First-principles data

Pd14CrTe in P4/mmm, neutral antisite tellurium on the palladium sublattice (site 1 of 5), supercell size: 32 atoms by PBEsol+DMFT -> largest long-lived d-shell local moment in the paramagnetic state 4.398 μB, largest instantaneous d-shell magnetic moment 4.476 μB
PdCo3 in Pm-3m by PBEsol+DMFT -> largest long-lived d-shell local moment in the paramagnetic state 1.402 μB, largest instantaneous d-shell magnetic moment 1.811 μB, quasiparticle mass renormalization 4.197